Calculated properties

Na2SO3 [P-3] by r2SCAN+rVV10 -> computed widest gap near the Fermi level 5.369 eV, computed gap between filled and empty levels 5.369 eV